First-principles data

| Compound | Case | Functional | Remark | Result |
|---|---|---|---|---|
| the reaction N2H4* → NH2NH* + H* on Mo(321) | - | RPBE//rev-vdW-DF2 | not checked against measurements | ΔE of reaction with adsorbates at infinite separation -1.03 eV |
| dissociation step *CHC → *CH + *C on the Si-terminated (111) facet of NiSi2 | - | r2SCAN+rVV10//rev-vdW-DF2 | not checked against measurements | ΔE of reaction with adsorbates at infinite separation 1.73 eV |
| SiH4* → SiH3* + H* on Cl-precovered Co/Si-terminated CoSi(100) (8.5 Cl/nm²) | 1.17 nm² cell | rev-vdW-DF2 | not checked against measurements; the surface itself rearranges | ΔE of reaction with adsorbates at infinite separation 0.15 eV |
| H-transfer step from adsorbed CH3CH2CH2CH3 to the Ru(10-11) surface, CH3CH2CH2CH3* → CH3CH2CH2CH2* + H* | - | RPBE//rev-vdW-DF2 | not checked against measurements | ΔE of reaction with adsorbates at infinite separation -0.07 eV |
| reaction Rh(cyclo[CCH2CH2CHCHCH2CH2CH])(EtCp)* → Rh(EtCp)* + cyclo[CCH2CH2CHCHCH2CH2CH]* on Rh(211) | - | r2SCAN+rVV10//rev-vdW-DF2 | this method puts whole depositions too far uphill; the slab's lower magnetic state isn't used | ΔE of reaction with adsorbates at infinite separation -1.64 eV |
| CH3CHCH2* → CH3CHCH* + H* on Al/Rh-terminated RhAl(110) | - | RPBE//rev-vdW-DF2 | not checked against measurements | ΔE of reaction with adsorbates at infinite separation 0.25 eV |
| SiCl3OH(ads) → SiCl2OH(ads) + Cl(ads) on Si-terminated Mo3Si(110) | - | rev-vdW-DF2 | not checked against measurements | ΔE of reaction with adsorbates at infinite separation -0.93 eV |
| Si0.5Ge0.5(100)-(2×1), with one Cl on each dimer atom | etch step (*Ge)2GeCl2 + H(g) → (*Ge)GeHCl2 + *Ge• (H• breaking the Ge-Ge back bond; once the site has reacted with 1 Cl2), at a site where one Ge atom starts bonded to Cl at 2.14, Cl at 2.25, Ge at 2.43, Ge at 2.53 Å, 1.22 nm² cell | rev-vdW-DF2//r2SCAN+rVV10 | not checked against measurements; includes the strain of a crowded layer; one random arrangement of the alloy | reaction energy from the separated reactants to the product -2.21 eV |
| clean TiN (100) facet | reaction MoOCl4 → MoOCl3* + Cl* at a full inhibitor layer of acetylacetone (enol) (bound by Hacac → C5H7O2* + ½ H2; 3.4 per nm²), less one molecule per cell,, 1.78 nm² cell | optB88-vdW//r2SCAN+rVV10 | not checked against measurements; its electronic state is in doubt | ΔE_rxn (separated reactants → adsorbed products) -2.77 eV |
| the reaction Mo(NH)Cl4* + H* → Mo(NH)Cl3* + HCl* on Mo/N-terminated β-Mo2N(001) | - | r2SCAN+rVV10//rev-vdW-DF2 | this method puts whole depositions too far uphill; the program warned about an electronic state | ΔE of reaction with adsorbates at infinite separation 1.34 eV |
| scission of surface-bound CCCH2CH(O)CC into surface-bound CCCH2CHO and C2 on W(110) | - | RPBE//rev-vdW-DF2 | not checked against measurements | ΔE of reaction with adsorbates at infinite separation -0.30 eV |
| SiCl4* dissociation into SiCl3* and Cl* on the Si-terminated (112) surface of tetragonal MoSi2 with 7.3 preadsorbed N atoms per nm² | 1.24 nm² cell | rev-vdW-DF2 | not checked against measurements; the surface itself rearranges; the layer rearranges into a lower form than its reference; the layer has a lower arrangement that the search missed; may include a further rebuilding of the surface | ΔE of reaction with adsorbates at infinite separation -0.92 eV |
| amorphous SiO2 with 4.1 OH per 100 Å² of surface | reaction OH* + PhPO3H2 → C6H6O3P* + H2O (PhPO3H2 = phenylphosphonic acid), 1.45 nm² cell | ωB97M-V//r2SCAN+rVV10 | not checked against measurements; one patch of a glass that a learned potential made; the slab has a lower form | ΔE_rxn (separated reactants → adsorbed products) -1.34 eV; ΔE_rxn (separated reactants → separated products) -0.68 eV; ΔE_rxn (separated reactants → separated products, surface annealed) -0.96 eV; ΔE_des (gaseous product) 0.66 eV |
| Cl-transfer step from adsorbed AlH2Cl to the Ir(111) surface, AlH2Cl* → AlH2* + Cl* | - | r2SCAN+rVV10//rev-vdW-DF2 | this method puts whole depositions too far uphill; a bond is so stretched that an adsorbate may be little more than its pieces | ΔE of reaction with adsorbates at infinite separation 1.13 eV |
| fluorinated monoclinic HfO2(-111), with 18.3 F per nm² | ligand transfer F* + SiHCl(CH3)2 → Cl* + SiHF(CH3)2, which hands Cl to a top Hf atom (originally bonded to 5 F and 3 O), 1.31 nm² cell | HSE06-D3(BJ)//r2SCAN+rVV10 | not checked against measurements; the ligand ends on another atom; the starting site has a lower form; the surface is metastable, as it has a lower form | ΔE_rxn (separated reactants → separated products) -0.04 eV |
| Si(100)-2×1:Cl, with a single Cl on every dimer atom | reaction Cl* + Ge2H6 → H* + GeH2(GeH3)Cl, 1.18 nm² cell | ωB97M-V//r2SCAN+rVV10 with a CCSD(T) cluster correction | not checked against measurements | ΔE_rxn (separated reactants → adsorbed products) -0.04 eV; ΔE_rxn (separated reactants → separated products) 0.23 eV; ΔE_des (gaseous product) 0.26 eV |
| β-Si3N4(0001) surface with 6.0 NH2 groups and 6.0 NH groups per nm² | etch step (*N)2(*NH)SiCl + H2O(g) → (*N)2SiCl(OH)···*NH2 (H2O adding across the Si-N back bond (to *NH)), 1.50 nm² cell | HSE06-D3(BJ)//r2SCAN+rVV10 with a ωB97M-V cluster correction | not checked against measurements; other bonds change too; the product isn't quite the equation's | reaction energy from separated reactants to product -1.00 eV |
| the reaction Ti(Cp)* → Ti* + (Cp)* on Si-terminated C54-TiSi2(111) | - | r2SCAN+rVV10//rev-vdW-DF2 | this method puts whole depositions too far uphill; the surface itself rearranges | ΔE of reaction with adsorbates at infinite separation 1.98 eV |
| bare Cu(111) | reaction [C6H6N]* + Hf(NO3)4 → NO3* + [C6H6N]Hf(NO3)3 at a full inhibitor layer of aniline (bound by aniline → C6H6N* + ½ H2; 5.4 per nm²), less one molecule per cell,, 1.48 nm² cell | optB88-vdW//r2SCAN+rVV10 | not checked against measurements; a surface atom is drawn up, over an unknown barrier | ΔE_rxn (separated reactants → adsorbed products) -0.15 eV; ΔE_rxn (separated reactants → separated products) 1.00 eV |
| amorphous Al2O3 with 7.2 OH per 100 Å² of surface | reaction Mo(CO)6 → Mo(CO)5* + CO at a full inhibitor layer of (dimethylamino)dimethyl(octyl)silane (bound by SiMe2(nOct)(NMe2) + H* → SiC10H23* + C2H7N; 2.7 per nm²), less one molecule per cell,, 1.11 nm² cell | ωB97M-V//r2SCAN+rVV10 | not checked against measurements; one patch of a glass that a learned potential made; the slab has a lower form | ΔE_rxn (separated reactants → adsorbed products) 0.38 eV |
| reaction Cu(acac)2* + H* → Cu(acac)* + Hacac* on Al-terminated θ-CuAl2(001) | Hacac: acetylacetone (enol), acac: acetylacetonate | r2SCAN+rVV10//rev-vdW-DF2 | this method puts whole depositions too far uphill; a bond is so stretched that an adsorbate may be little more than its pieces; the surface itself rearranges | ΔE of reaction with adsorbates at infinite separation -0.73 eV |
| amorphous WO3 with 4.1 × 10¹⁴ OH/cm² (model of W native oxide) | reaction Ru(tmm)(CO)3 → Ru(tmm)(CO)2* + CO (Ru(tmm)(CO)3 = tricarbonyl(trimethylenemethane)ruthenium), 1.46 nm² cell | r2SCAN+rVV10 | not checked against measurements; one patch of a glass that a learned potential made | ΔE_rxn (separated reactants → adsorbed products) 0.60 eV; ΔE_rxn (separated reactants → separated products) 0.75 eV; ΔE_des (gaseous product) 0.15 eV |
| the reaction CH3CH* → CH3* + CH* on Si-terminated tetragonal WSi2(112) | - | optB88-vdW//rev-vdW-DF2 | not checked against measurements; the surface itself rearranges | ΔE of reaction with adsorbates at infinite separation -0.81 eV |
| CH3CHCH2* ⟶ CH3CHCH* + H* at the Al-terminated (110) facet of γ-phase TiAl | - | rev-vdW-DF2 | not checked against measurements | ΔE of reaction with adsorbates at infinite separation -0.58 eV |
| the reaction TiHI3* + H* → TiI3* + H2* on Al-terminated Al3Ti(110) | - | rev-vdW-DF2 | this method puts whole depositions too far uphill | ΔE of reaction with adsorbates at infinite separation 0.52 eV |